Simulation summary

In2Al5GaTeSe3S4 (space group Cm)
functional: HSE06+D3
alloy formation enthalpy from the Cm parent compounds In2Al5GaTe4S4 and In2Al5GaSe4S4: -0.193 meV/atom